First-principles data

Sr2SnS4 [Ama2], +2.4% biaxial strain in the (010) plane by mBJ -> orientationally averaged effective hole mass (harmonic average) 1.125 m_0
SrAl2ZrO6 [Imm2], at 3 GPa by DFT-PBE (remark: doubtful) -> orientationally averaged effective hole mass (harmonic average) 1.323 m_0
ordered Mg0.5Zn0.5WO4 [P2], +1% equibiaxial strain in (001) by DFT-PBE -> orientationally averaged effective hole mass (harmonic average) 2.454 m_0, elastic strain energy 1.290 meV/atom, average in-plane stress (σxx + σyy)/2 (tensile > 0) 2.031 GPa
ordered W0.25Mo0.75S2 [Imm2], +2.4% equibiaxial strain in (010) by DFT (LDA) -> orientationally averaged effective hole mass (harmonic average) 0.587 m_0
Rb2TeCl3I3 [R3m], on the lattice of Cs2TeCl3I3 by DFT (LDA) -> orientationally averaged effective hole mass (harmonic average) 1.002 m_0
ordered Hf0.5Zr0.25Ti0.25O2 [Cmm2], -3% axial strain in the [100] direction by PW91 -> orientationally averaged effective hole mass (harmonic average) 1.997 m_0
Li2TiWF12 [R-3m], +1.5% biaxial strain in the (0001) plane by PBE+D3(BJ) (remark: doubtful) -> orientationally averaged effective hole mass (harmonic average) 6.438 m_0
AlGaO3 [Cm] by GLLB-SC (remark: doubtful) -> orientationally averaged effective hole mass (harmonic average) 5.143 m_0
BiSeCl (bismuth selenochloride) [Pnma] by DFT-PBE -> orientationally averaged effective hole mass (harmonic average) 1.053 m_0
ordered Sn0.5Ge0.5Se, two-dimensional structure by DFT-PBEsol -> orientationally averaged effective hole mass (harmonic average) 0.137 m_0
marcasite-type ruthenium diphosphide [Pnnm], +3% axial strain in the [100] direction by TPSS -> orientationally averaged effective hole mass (harmonic average) 0.250 m_0
LaScO3 (lanthanum scandate) [P3m1] by DFT (LDA) -> orientationally averaged effective hole mass (harmonic average) 1.900 m_0